Simulation summary

P6/mmm FeSn(10-10) on R-3m SrCN2(11-20) was studied in r2SCAN+rVV10, where its shortest distance across the interface equals 2.00 Å and its interfacial dipole shift equals 2.01 eV.

Within r2SCAN+rVV10 with HSE06 band edges, monolayer GaS contacted by As(0001) (remark: this method failed a lab check: a barrier's change between two contacts, against spectra) is found to have an n-type Schottky barrier height of 0.709 eV and a p-type Schottky barrier height of 2.57 eV.

a fcc Ag(100) contact on orthorhombic LaOS(110), fit 3 was studied in r2SCAN+rVV10 with HSE06 band edges (remark: this method failed a lab check: a barrier's change between two metals on one substrate), where its n-type Schottky barrier height equals 1.80 eV and its p-type Schottky barrier height equals 0.715 eV.

the rhombohedral Ti5Al2C3(0001)/orthorhombic GeAsSe(001) interface was studied in r2SCAN+rVV10, where its shortest distance across the interface equals 2.45 Å and its interfacial dipole shift equals -0.109 eV.